{"compound": "BaMgAg2In2", "space_group": "P-3m1", "method": "HISS", "remark": "without LO-TO splitting", "top optical phonon [cm⁻¹]": 182}
{"compound": "CsSeO4", "space_group": "P-1", "method": "r²SCAN", "remark": "without LO-TO splitting", "top optical phonon [cm⁻¹]": 951}